DFT results

[PBEsol] β-trisilicon tetranitride, S-for-N substitution (SN) (site 1 of 2), 1/24 substitution: ΔE_sub = 5.5 eV
[PBE] trigonal CuScS2 (P3m1), (11-20) surface, d_slab = 3.7 Å (remark: doubtful: it includes the strain energy of another functional's geometry): surface formation energy = 0.4 J m-2
[r2SCAN] cubic ordered Cs0.5K0.5 (Pm-3m): average DOS within approximately ±0.4 eV of the Fermi level = 0.907 states/eV per atom, mixing enthalpy (reference states: Cs and K, both in space group Im-3m) = 7.793 meV/atom
[PBE] monoclinic AlSc2N3 (C2/m): E_form = -1.6 eV/atom
[MS2] NiSb2 (Pnnm), Pb substituting for Sb, 1 in 16: average DOS within approximately ±0.4 eV of the Fermi level = 0.421 states/eV per atom
[MACE-MPA-0 (machine-learned potential)] hexagonal MoNbN2 (P6_3/mmc), (11-20) surface, d_slab = 7.3 Å: surface formation energy = 2.0 J m-2
[LDA] CuPt-ordered Ga2PAs (R3m), (11-20) surface, 5.8 Å film: mean distance to the closest neighbouring atom = 2.344 Å, slab thickness d between the centres of the outermost atoms = 4.453 Å, minimum atomic pair distance r_min = 2.302 Å
[LDA] GeBi2Se4 (R3m), sheet, 2 layers: calculated Eg = 0.0 eV
[PBE] orthorhombic dipalladium silicide (Pd2Si) (Pnma), Cd-for-Pd substitution (CdPd) (4-fold site), 1/16 substitution (remark: doubtful: it includes the strain energy of another functional's geometry): ΔE_sub = 2.5 eV
[PBEsol] rock-salt magnesium monosulfide (Fm-3m), (110) surface, d_slab = 7.3 Å: surface formation energy = 1.0 J m-2
[PBE+D4] delafossite copper indium oxide, neutral O vacancy (VO), supercell size: 28 atoms: calculated largest energy gap near the Fermi level = 1.029 eV, calculated E_LUMO − E_HOMO = 1.029 eV
[AM05] monoclinic AlFeLuO4 (Cm): largest on-site spin moment = 3.251 μ_B